PBEsol on rescaled r2SCAN geometries run on single Cl atom inserted into amorphous W₃₆Si₁₄N₅₀, in equilibrium with ideal Cl₂(g), most favorable site 50% filled, mean across cells (remark: not checked against measurements; a cell of the glass isn't fully settled; a site's energy may be too low, if the glass itself settled; a most stable site has a host atom moved to another place, and a lower one may have been missed; a learned potential made the glass) finished: log10 of the gas pressure in bar at 25 °C = -30.2, log10 of the gas pressure in bar at 100 °C = -22.3, log10 of the gas pressure in bar at 400 °C = -8.4
RPBE on rescaled r2SCAN geometries run on an extra Br atom in amorphous WSi2, mean over cells, most stable site half filled in equilibrium with ideal Br2 gas (remark: not checked against measurements; the glass itself settled at a site, which makes this unsure; a site's energy may be too low, if the glass itself settled; a most stable site has a host atom moved to another place, and a lower one may have been missed; a learned potential made the glass) finished: log10 of the gas pressure in bar at 25 °C = 70.0, log10 of the gas pressure in bar at 100 °C = 57.8, log10 of the gas pressure in bar at 400 °C = 36.2